Computed values

Formula & Space group & Case & Theory & Calculated smallest direct gap [eV] \\
\hline
C7H7NO3S & P-1 & at 4 GPa & PBEsol+D3(BJ) & 1.534 \\